DFT results

Co3CuAl4 (P2/m), Pt substituting for Cu, 1 in 4 by SevenNet-l3i5 (machine-learned potential) -> energy of substitution -1.28 eV
Sr4PbO5 (I4), neutral lead vacancy defect, 40-atom cell, chemical potentials of the pure elements by SevenNet-0+D3(BJ) (machine-learned potential) -> E_f 1.60 eV